{"formula": "Ru(0001) with adsorbed Ru(OH)", "xc": "optB88-vdW//rev-vdW-DF2", "remark": "the same calculation in rev-vdW-DF2 missed its lab check", "formation energy relative to Ru(s), H2O(g) and H2(g) [eV]": 0.39}